First-principles data

We ran r2SCAN on trigonal SrGeTeSe$_{6}$ [P312] and found that its computed energy gap is 0.00 eV.
We ran LDA on Heusler AlFe$_{2}$Mn [Fm$\bar{3}$m] (ε_[110] = +2.4%, uniaxial) (remark: not the ground state) and found that its average v$_{F}$ is 1.062 10⁵ m/s and its largest on-site spin moment is 2.050 μ_B.
We ran SevenNet-l3i5 (machine-learned potential) on trigonal Al$_{2}$AsSb [P3m1] (remark: without LO-TO splitting) and found that its maximum zone-center phonon frequency (no LO-TO splitting) is 315 cm^-1.
When orthorhombic Al$_{2}$CuAgNi$_{2}$ [Amm2] (under biaxial strain of +2.4% in the (001) plane) is calculated with PBE, the DOS within ~0.2 eV of E$_{F}$ is 0.398 states/eV per atom.
When rutile VO2 [P42/mnm] (+2.4% uniaxial strain along [001]) is calculated with r2SCAN, the DOS within ~0.2 eV of E$_{F}$ is 0.466 states/eV per atom, the spin polarization near the Fermi level is 100 % and the largest on-site spin moment is 1.116 μ_B.
When monoclinic GeSi$_{5}$ [P2/m] is calculated with PBE, the calculated density is 2.820 g cm⁻³, the mean nearest-neighbor separation is 2.374 Å, the lattice parameter a is 5.508 Å, the cell length b is 3.898 Å, the lattice parameter c is 11.69 Å and the lattice angle β of the conventional cell is 90.02 deg.
When AlNbO4 [P21] is calculated with SevenNet-l3i5 (machine-learned potential), the K$_{0}$ is 202 GPa.
When PbGe3Se2Te2 [C2/m] is calculated with r2SCAN (remark: doubtful: it includes the strain energy of another functional's geometry), the ΔE$_{f}$ is -0.16 eV/atom.